{"formula": "molybdenum", "sg": "Im-3m, cubic", "case": "randomly placed Sn atoms on Mo sites, 3.0 for every 100 atomic sites of the perfect crystal", "xc": "PBEsol", "smallest nearest-neighbour separation between tin atoms [Å]": 2.88, "minimum Sn–Mo nearest-neighbor distance [Å]": 2.72, "smallest nearest-neighbour separation between molybdenum atoms [Å]": 2.58}